Calculated properties

formula; space group; method; result
Ni14AlAs; P4/mmm; r2SCAN meta-GGA; "intraband plasma frequency 3.65 eV; root-mean-square Fermi velocity 2.15 ×10⁵ m/s; resistivity–mean free path product (ρλ) 10.9 ×10⁻¹⁶ Ω m²; minimum plasma energy ħω_p 3.29 eV; ω_p,max 3.82 eV; product of bulk resistivity and mean free path (ρ_0λ) along the optimal axis 10.4 ×10⁻¹⁶ Ω m²"
Zr3NiPtAuZn3; P-6; r2SCAN meta-GGA; "main component V_zz of the EFG tensor at Zr 3.84 ×10²¹ V/m²; (V_xx − V_yy)/V_zz at the Zr site 0.41; magnitude of the Zr quadrupole coupling constant 16.3 MHz; highest pure quadrupole resonance frequency of zirconium 4.76 MHz; main component V_zz of the EFG tensor at Ni 6.03 ×10²¹ V/m²; (V_xx − V_yy)/V_zz at the Ni site 0.00"